Simulation summary

* bare α-Al2O3(0001), surface O atom (bonded to 2 Al, and to Si of the adsorbate; 0.2 Å above the adsorbate-free surface's top heavy atom) beside reacted SiH4 (split into SiH3 (on Al and O) and H (on Al)), coverage 0.73 per nm²: PBEsol ΔSCF on r2SCAN+rVV10 geometries (remark: its lab check passed, but had no case like this; other products may be lower) O 1s binding energy (referenced to the vacuum level of the adsorbate-free surface, calibrated to one measured line) 537.29 eV, oxygen 1s core-electron binding energy shift (ΔCEBE) from the same level in the substrate 1.82 eV
* Ruddlesden-Popper phase Ba3Ti2O7, (001) film at +2% biaxial strain, space group Fmm2, the ideal Ruddlesden-Popper cell's axes a ≤ b: PBEsol on r2SCAN+rVV10 geometries (remark: not checked against measurements) average oxygen Born charge along a -2.75 e, mean oxygen dynamical effective charge along the b axis -2.75 e, average c-axis Born charge of oxygen -2.82 e
* interstitial H in amorphous Ga-Zn oxide (Ga:Zn = 1:1), mean over sites: HSE06 (relaxed in HSE06) + transition-state theory with r2SCAN prefactors (remark: a learned potential made the glass; not checked against measurements; in r2SCAN it would probably ionise first at some sites) log10 rate constant (s⁻¹) at 100 °C for M–H → M′–H transfer over the lowest barrier, q = -1 2.5, log10 rate constant (s⁻¹) at 250 °C for M–H → M′–H transfer over the lowest barrier, q = -1 5.5, log10 rate constant (s⁻¹) at 400 °C for M–H → M′–H transfer over the lowest barrier, q = -1 7.2
* gas-phase dissociative electron attachment e⁻ + AlMeI → AlI + CH3⁻: PBE0-D3(BJ)//ωB97X-D3(BJ) (remark: not checked against measurements) thermochemical threshold at 0 K 1.70 eV
* InGaZnO4 (amorphous), Ga atom (bonded to 4 O; 3.81 Å from the defect) at an O vacancy (charge 0; the missing O was bonded to 2 Ga and 1 Zn; nearest metals Ga at 2.3 Å, Zn at 2.7 Å, Ga at 3.1 Å, Ga at 3.2 Å and Zn at 3.5 Å): HSE06 on r2SCAN geometries (remark: such values missed their lab check; a learned potential made the glass; includes a lasting rearrangement of the glass) C_Q(⁷¹Ga) 11.8 MHz
* AlMe2Cl adsorbed on Si0.5Ge0.5(100)-(2×1), with one Cl on each dimer atom, coverage 0.82 per nm², reacted: split into AlCH3Cl2 (with Cl from the surface, on Cl) and CH3 (on Si), 1 Al-C bond opened: ωB97M-V//r2SCAN+rVV10 (remark: not checked against measurements; one random arrangement of the alloy; counts from the monomer, though the vapour can be largely dimers; other products may be lower) reaction energy for chemisorption from the gas, with reaction at the surface (negative = exothermic) -1.60 eV
* splitting of Al(CH3)I* into co-products AlI* and CH3* on the (321) face of molybdenum: harmonic transition-state theory on r2SCAN+rVV10//rev-vdW-DF2 (remark: the same calculation in rev-vdW-DF2 missed its lab check on barriers; no saddle, as the path falls straight to the products; a reactant or product has no intact minimum) log10(k_rev/s⁻¹) at 300 °C, per site at unit coverages 2.6
* polar orthorhombic (Pca21) ZrO2 with Mn on 3.12% of the cation sites and compensating vacancies on 1.56% of the O sites, stress-free, one quasi-random Zr31MnO63 cell, single domain, axis 1 the long one and 3 along the polarization as counted from fluorite: r2SCAN meta-GGA (remark: not checked against measurements) e33 -1.30 C/m2, e31 -1.75 C/m2, e32 -1.83 C/m2, e15 -0.27 C/m2, e24 0.70 C/m2